DFT results

[DFT (r2SCAN)] sodium lanthanum sulfide [#141]: percentage of the positive CTE contribution offset by negative-Grüneisen modes at 300 K (r2SCAN) = 1 %
[r2SCAN+rVV10] KLiTe [P4/nmm]: percentage of the positive CTE contribution offset by negative-Grüneisen modes at 300 K (r2SCAN) = 0.0 %
[DFT (r2SCAN)] Li4AgF5 [C2/m]: percentage of the positive CTE contribution offset by negative-Grüneisen modes at 300 K (r2SCAN) = 0.0 %, Eα² at 300 K (Young's modulus E, mean linear CTE α from r2SCAN) = 87.1 J/(m³ K²)